Task: estimate the r²SCAN+rVV10 result for PdGeS4 (space group P2/m).
Answer: minimum first-shell distance around Pd 2.378 Å and maximum first-shell bond length around palladium 2.386 Å